Calculations on C1 Ge1 Si1 Sn1 (Pmm2, No. 25) with LAK yield a density of electronic states g(E) within roughly 0.2 eV on either side of the Fermi level of 0.260 states/eV per atom and an average Fermi velocity of 8.569 10⁵ m/s.
Calculations on rutile TiO2 (P42/mnm) (-1% uniaxial strain along [100]) with GFN1-xTB (tight binding) yield a strain energy per atom of 0.400 meV atom⁻¹ and a uniaxial stress σ (positive in tension) of -1.347 GPa.
With SevenNet-l3i5 (machine-learned potential), we obtain for Al7P3As4 (C2) (+1% biaxial strain in the (001) plane) a V/N of 22.4 Å³ per atom.
With PBEsol+U, we obtain for Mn1 Ni1 O6 Ti2 (R3, No. 146) ([11-20]–[0001] shear strain: +3.38%) a largest single-site spin moment (m_max) of 4.486 Bohr magnetons.
With MACE-MPA-0+D3(BJ) (machine-learned potential), we obtain for ordered SnSe1.25S0.75 (Cm, No. 8) (+4.5% strain along [001], no Poisson relaxation) a strain energy per atom of 3.772 meV atom⁻¹ and a uniaxial stress σ (positive in tension) of 1.072 GPa.
With GGA-PBEsol, we obtain for Ga1 In1 N4 Y2 (R3m, No. 160) (remark: without LO-TO splitting) a highest optical phonon frequency at Γ of 588 cm^-1.
Calculations on Ga3 In1 N3 Sb1 (P3m1, No. 156) (-1% (0001) biaxial strain) with GFN1-xTB (tight binding) yield a V/N of 15.4 Å³ per atom.
Calculations on ordered CoGe0.25Si0.75 (R3, No. 146) (+1.5% axial strain in the [0001] direction) with GFN1-xTB (tight binding) yield a minimum optical phonon frequency ω_min at the Γ point (imaginary modes negative) of 142.8 cm^-1.
With PBE+rVV10L, we obtain for Bi1 Br1 Zn2 (R3m, No. 160) a V/N of 31.4 Å³ per atom.
Calculations on ordered Hf0.75Zr0.25O2 (P-4m2, No. 115) ((110) biaxial strain, ε_∥ = +1.6%, ε_⊥ = 0) with GLLB-SC yield a computed VBM–CBM gap of 7.56 eV.
With GGA-PBEsol, we obtain for an atomically thin sheet of Se2 W1 a computed minimum direct band gap of 1.561 eV.
Calculations on Na2Si2Se5 (Cmcm) with SCAN yield a computed minimum direct band gap of 2.987 eV.
Calculations on Bi1 Cs2 Pb3 (R-3m, No. 166) with r2SCAN+rVV10 (remark: doubtful: it includes the strain energy of another functional's geometry) yield a formation enthalpy of -0.30 eV per atom.
Calculations on Al1 Co1 Ni1 Pt1 (Pmmm, No. 47) (+1% axial strain in the [001] direction) with GGA-PBEsol yield a largest Al–ligand distance in the first coordination shell of 2.616 Å and a mean lateral strain ε_lat of -0.361 %.
Calculations on W3MoSe8 (Pmm2) (+1.5% biaxial strain in the (010) plane) with CHGNet 0.3.0+D3(BJ) (machine-learned potential) yield a strain energy per atom of 5.104 meV atom⁻¹ and a half-trace of the in-plane stress tensor (compression negative) of 2.752 GPa.
Calculations on C1 Hf1 O1 Sr1 (P3m1, No. 156) with GGA-PBE yield a computed minimum direct band gap of 1.674 eV.
With GGA-PBE, we obtain for Rh2CdSn (Fm-3m) (at 5 GPa) a computed VBM–CBM gap of 0.00 eV.
With PET-OMAD-S (machine-learned potential), we obtain for Ga1 Mg2 P4 V1 (I-4, No. 82) (+1% (100) biaxial strain) a strain energy per atom of 0.869 meV atom⁻¹ and a half-trace of the in-plane stress tensor (compression negative) of 0.635 GPa.
With r2SCAN meta-GGA, we obtain for Nb1 O14 Ta1 Y6 (C2/m, No. 12) (remark: doubtful) an electron effective mass m* of 2.59 m_e.
With rev-vdW-DF2, we obtain for SnSi4C2Ge3 (R3m) a cell length a of 3.296 Å, a cell parameter along the c axis of 55.07 Å, a volumetric mass density of 4.549 g/cm^3 and a mean nearest-neighbour (NN) spacing of 2.153 Å.
Calculations on an atomically thin sheet of Hf1 S2 Se6 Sn3 (biaxially strained in plane by +0.75%) with GGA-PBE yield an electron effective mass m* of 0.32 m_e.
With GGA-PBE, we obtain for HfSn3O8 (Pmmm) (+1.5% shear strain between [100] and [001]) (remark: doubtful: the differences between the cells may be largely numerical noise or rounding) an electron effective mass m* of 0.24 m_e.
With WC, we obtain for GaAlSb2 (P-4m2) a speed of sound (shear waves, polycrystal) of 2.478 km s⁻¹ and a Θ_D (elastic) of 267.5 K.
With PET-OMat-S (machine-learned potential), we obtain for Hf1 N1 Zr1 (Pm, No. 6) (+0.75% (001) biaxial strain) a V/N of 16.0 Å³ per atom.